Computed values

formula  symmetry  system  functional  remark  result
underdense amorphous InGaZnO4 of density 5.24 g/cm³  -  O atom (neighbours Ga at 1.89 Å (which has 4 O), In at 2.03 Å (4 O), Zn at 2.09 Å (4 O); 2.01 Å from the defect) at an O vacancy (charge 0; the missing O was bonded to 1 In, 2 Ga and 1 Zn; nearest metals Zn at 1.7 Å, Ga at 1.8 Å, Ga at 1.9 Å, In at 2.5 Å and Zn at 3.7 Å)  r²SCAN ΔSCF  not checked against measurements; a learned potential made the glass  core-electron binding energy shift ΔCEBE of O 1s from the O mean in the defect-free film -0.30 eV
hydroxylated monoclinic ZrO2 (-111) surface with a bridging OH density of 4.5 nm⁻²  -  reaction O-H* + Hf(NMe2)4 → O-Hf(NMe2)3* + HNMe2 (Hf(NMe2)4 = tetrakis(dimethylamido)hafnium) at a full inhibitor layer of acetylacetone (enol) (bound by Hacac + OH* → C5H7O2* + H2O; 3.0 per nm²), 1.33 nm² supercell, gas pressure 10 Pa  transition-state theory on r²SCAN+rVV10  not checked against measurements; a higher saddle may lie on the way; an unconfirmed saddle; with estimated vibrations  Arrhenius Ea of the reaction from the adsorbed state at 250 °C 2.56 eV; log10 of the prefactor of the reaction from the adsorbed state in s⁻¹ at 250 °C 7.1; log k (base 10, k in s⁻¹) for the surface reaction from the adsorbed state at 250 °C -17.6; log10 of the reaction probability per impingement at T = 250 °C -32.3
cubic AlAs  -  Co_{i}  hybrid DFT (HSE06)  a lower state may be missing; less sure for a partly filled d or f shell; this method missed its lab check  trap level Et − Ev (+/0) 2.05 eV; donor ionization energy (+/0) 0.04 eV
ion-pair channel e⁻ + Al(CF3)3(g) → Al(CF3)2⁺(g, rearranged) + CF3⁻(g) + e⁻  -  -  PBE0-D3(BJ)//ωB97X-D3(BJ)  not checked against measurements  0 K thermochemical threshold energy 6.91 eV
α-quartz SiO2  P3221  F on O's site next to interstitial H, charge 0, atom: F with 1 Si at 1.59 Å, part of the defect  DFT (r2SCAN)  -  F Bader charge q (ground state) -0.84 e
amorphous oxide with a metal composition of In:Ga:Zn = 1:3:6  -  O atom (neighbours Zn at 1.93 Å (which has 4 O), Zn at 1.95 Å (4 O), Zn at 2.01 Å (5 O), In at 2.45 Å (4 O); 3.71 Å from the defect) at an O vacancy holding one H (charge -1; as H on metal; the missing O was bonded to 1 In, 1 Ga and 2 Zn; nearest metals Ga at 1.9 Å, Zn at 2.0 Å, Zn at 2.3 Å, In at 2.9 Å and Zn at 3.5 Å)  HSE06 on r²SCAN geometries  such values missed their lab check; a learned potential made the glass; it may ionize in a larger cell; metals trap two of the electrons, and in HSE06 such forms are almost never as stable as charge +1  ¹⁷O QCC (C_Q) -2.93 MHz; ηQ 0.54
interfacial Co in the Mo(110)/Ti-TiN(111) coincidence interface (Ti-terminated TiN)  -  Γ = 1/0.98 atoms/nm², 14:13 interface supercell, twisted by 0.8°, TiN lattice strained 0.2% and -2.7%  DFT (r2SCAN)  not checked against measurements; an idealized interface, with no sites tried inside the TiN  ΔE_seg^s, bulk Mo substitutional site → TiN fracture surface (negative if segregation is favored) -0.01 eV
the gas-phase dissociation SiFClI⁻ → SiFCl + I⁻  -  -  ωB97M-V//ωB97X-D3(BJ)  not checked against measurements  0 K dissociation energy 1.23 eV
clean (111) facet of Pt  -  HfCl4 adsorbed on a full inhibitor layer of trimethoxy(propyl)silane (bound by Si(nPr)(OMe)3 → SiC6H15O3* + ½ H2; 1.8 per nm²), A = 1.67 nm² per cell  optB88-vdW//r²SCAN+rVV10  not checked against measurements  E_ads of the molecule (negative = bound) -1.37 eV
Heusler SnPt2Sc  -  r2SCAN lattice parameters and atomic positions  DFT (PBEsol)  the lattice has imaginary phonons at 295 K in one or more functionals  resistivity–mean free path product, constant-λ approximation 10.2 ×10⁻¹⁶ Ω m²
gaseous WF5(OtBu)  -  name: (tert-butoxo)pentafluorotungsten  ωB97M-V without VV10//ωB97X-D3(BJ)  -  permanent dipole moment (PDM) 5.91 D
a free-standing (010) film of 12 cation layers cut from monoclinic (P21/c) HfO2  -  bare  r²SCAN+rVV10  not checked against measurements; the k-mesh can miss a band edge  average ionization potential of the two surfaces 8.26 eV; mean of the top- and bottom-surface EAs 3.98 eV; computed band gap (counting any surface states) 4.28 eV
clean (110) facet of Mo  -  reaction MoOCl4 → MoOCl3* + Cl* at a full inhibitor layer of butylphosphonic acid (bound by BuPO3H2 → PC4H10O3* + ½ H2; 5.9 per nm²), A = 1.54 nm² per cell  r²SCAN+rVV10  not checked against measurements; from a constrained structure, not a true saddle; the adsorbed precursor is ionized, so this holds only at about one per cell  energy barrier with respect to the adsorbed state 7.02 eV
gas-phase ion-pair formation e⁻ + InH2(tBu) → InH(tBu)⁺ + H⁻ + e⁻  -  -  B2GP-PLYP-D3(BJ)//ωB97X-D3(BJ)  not checked against measurements  0 K thermochemical threshold energy 8.29 eV
amorphous In-Ga-Zn oxide (In:Ga:Zn = 4:1:1)  -  In atom (with a share of the trapped electrons; neighbours O at 2.23, 2.31, 2.33, 2.33 and 2.41 Å; nearest metal In at 2.94 Å; 1.62 Å from the defect) at an O vacancy (charge 0; the missing O was bonded to 2 In and 1 Ga; nearest metals In at 1.6 Å, In at 1.8 Å, Ga at 2.8 Å, In at 3.2 Å and In at 3.9 Å)  r²SCAN ΔSCF  not checked against measurements; a learned potential made the glass; includes a lasting rearrangement of the glass  core-electron binding energy shift ΔCEBE of In 3d from the In mean in the defect-free film 0.00 eV
amorphous Al2O3 bearing 7.2 fluorine atoms per square nanometer  -  O atom (bonded to C, and to Al of the surface) of intact adsorbed acetic acid, surface coverage 0.90 nm⁻²  r²SCAN on r²SCAN+rVV10 geometries  one small patch, and a learned potential made the glass; the surface is metastable, as it has a lower form  ground-state q_Bader(O) -1.32 e; final-state partial charge on O from Bader analysis, including the charge of the core hole -0.75 e; extra electrons in the adsorbate's Bader volumes with the core hole relative to the ground state (overestimate of charge transfer) 0.10
second transition state in the aqueous cleavage of the Ge-H bond of Ge(GeH3)2F-H (a cluster model of germanium) by water  -  3 further explicit waters, in pure water, associative path; at this point: Ge-H breaks and 4 H transfers  ωB97M-V/SMD//B3LYP-D4  -  Wiberg bond order between the central Ge and the leaving H 0.44; IAO partial charge of the central Ge 0.81 e; partial charge on the leaving hydrogen from intrinsic atomic orbital analysis -0.27 e
(10-10) surface of fluorinated wurtzite-type ZnO, 11.9 F atoms/nm²  -  ligand transfer F* + SiBr4 → Br* + SiFBr3, which hands Br to a top Zn atom (originally bonded to 4 F and 1 O), surface area of 1.34 nm² per cell  HSE06-D3(BJ)//r²SCAN+rVV10  not checked against measurements; the surface is metastable, as it has a lower form  E_ads of the reactant prior to reaction (more negative = stronger binding) -0.67 eV; reaction energy ΔE = E(separated products) − E(separated reactants) -1.26 eV; reaction energy to the adsorbed products, referenced to the separated reactants, excluding desorption -1.87 eV; energy to desorb the gaseous product 0.61 eV
gas-phase dissociative electron attachment e⁻ + InMe(NH2) → In(NH2) + CH3⁻  -  -  B2GP-PLYP-D3(BJ)//ωB97X-D3(BJ)  not checked against measurements  0 K thermochemical threshold energy 0.74 eV
amorphous In-Ga-Zn oxide (In:Ga:Zn = 1:1:2)  -  O atom (bonded to 1 In, 1 Ga and 2 Zn at 1.84 to 2.32 Å), defect-free, quenched sample 6  r²SCAN with semicore states  such values missed their lab check; a learned potential made the glass  ¹⁷O QCC (C_Q) 1.92 MHz
Σ19 (331)[1-10] symmetric tilt grain boundary in L12 Al3Sc  -  -  DFT (r2SCAN)  not checked against measurements  GBE 1.101 J/m2; Vxs/A 0.43 Å
zinc blende AlN co-doped with 16.7% Sr and 16.7% Sn on the cation sites  -  fully relaxed, single Al32Sr8Sn8N48 SQS  r²SCAN+rVV10  not checked against measurements  a-axis length 4.642 Å
rock salt MgO  -  P_{O}, spin magnetic moments of 1 and 0 μB in charge states +4 and +3, respectively  HISS  it has rearranged away from the named sites; one charge is never the lowest (negative U); an unsure charge correction; such values missed their lab check  lattice relaxation energy in charge state +4, starting from the relaxed structure of charge state +3 1.31 eV; SHR in charge state +4, from the geometry of charge state +3 19; energy of the effective phonon mode at charge +4, 1D configuration coordinate for the +4/+3 transition 60 meV; lattice relaxation energy in charge state +3, starting from the relaxed structure of charge state +4 1.38 eV; SHR in charge state +3, from the geometry of charge state +4 20; energy of the effective phonon mode at charge +3, 1D configuration coordinate for the +4/+3 transition 61 meV
appearance of Cl⁺ from gaseous ScCl3(NH3) under electron impact (co-products: ScCl2(NH3) + 2 e⁻)  -  -  ωB97M-V//ωB97X-D3(BJ)  not checked against measurements  0 K thermochemical threshold energy 18.22 eV